Calculated properties

HgBe4TeSe3 (space group P3m1)
functional: r2SCAN meta-GGA
calculated band gap: 0.00 eV

PtGa2V2Te7 (space group R3m)
functional: HSE06 hybrid DFT
calculated band gap: 0.86 eV

Cu3Zn2AsO6 (space group R-3c)
functional: r2SCAN meta-GGA
calculated band gap: 0.91 eV

V3NiB5 (space group Cmcm)
functional: r2SCAN meta-GGA
calculated band gap: 0.00 eV

Cu3AlGeS5 (space group P1)
functional: DD-RSH-CAM with spin-orbit coupling
calculated band gap: 2.17 eV

NaAlSbAs3 (space group Pnma)
functional: HSE06 hybrid DFT
calculated band gap: 0.57 eV

Sr2BC3O5N3 (space group R3)
functional: HSE06 hybrid DFT
calculated band gap: 5.79 eV

Cs5SnAs2P (space group Pnma)
functional: HSE06 hybrid DFT
calculated band gap: 1.42 eV

Cs4BaSr3As4O12 (space group P3)
functional: DD-r²SCANH with spin-orbit coupling
calculated band gap: 5.75 eV

Sc2NbC2Se (space group P-3m1)
functional: r2SCAN meta-GGA
calculated band gap: 0.00 eV

RuOs2Al2Ge3 (space group P-4n2)
functional: HSE06 hybrid DFT
calculated band gap: 1.07 eV

ScTa4C4 (space group I4/m)
functional: GGA-PBEsol
calculated band gap: 0.00 eV